Simulation summary

H interstitial near the interface of SiO$_{2}$ and Si$_{0.5}$Ge$_{0.5}$(001) strained to Si, z = 0.6 Å into a-SiO$_{2}$ (z = 0 at interface 1), nearest bonded atoms 1 Si at q = +1 and 1 Si at q = -1
functional: DFT-HSE06
remark: one site in one model; includes a wider rearrangement of the stack; its rebonding leaves an atom further out short of a bond; this method missed its lab check; includes rebonding
trap energy E$_{T}$ − E$_{v}$ in Si$_{0.5}$Ge$_{0.5}$ band-edge reference, vertical transition 0 → +1: -0.09 eV
E$_{relax}$ after vertical transition (0 → +1): 0.54 eV
1D configuration coordinate offset ΔQ, charge states +1/0: 4.2 amu^½ Å

near-interface Si vacancy in a pseudomorphic Si$_{0.5}$Ge$_{0.5}$/Si(001) heterostructure, site with 4 bonded Si neighbours, 7.5 Å into Si from interface 1
functional: DFT-HSE06
remark: one site in one model; one charge is only metastable; this method missed its lab check
trap energy E$_{T}$ − E$_{v}$ in Si$_{0.5}$Ge$_{0.5}$ band-edge reference, vertical transition +1 → 0: -0.19 eV
E$_{relax}$ after vertical transition (+1 → 0): 0.17 eV
1D configuration coordinate offset ΔQ, charge states +1/0: 5.6 amu^½ Å